[PBE0-D3(BJ)//ωB97X-D3(BJ)] metathesis reaction RhCl₃ + GeH₄ → RhHCl₂ + GeH₃Cl in the gas phase (remark: not checked against measurements; a ground state's spin is unsure; a lower saddle may exist): TS enthalpy at 298 K relative to separated reactants (singlet pathway, step 1 of 2) = -44.5 kJ/mol
[r2SCAN-D4//ωB97X-D3(BJ)] gas-phase ligand exchange Ir(cod)Cp + AlH3 → IrH(cod) + AlH2Cp, cod: 1,5-cyclooctadiene (remark: not checked against measurements; one step's saddle wasn't found in DFT): TS enthalpy at 298 K relative to separated reactants (singlet pathway, step 1 of 2) = 9.0 kJ/mol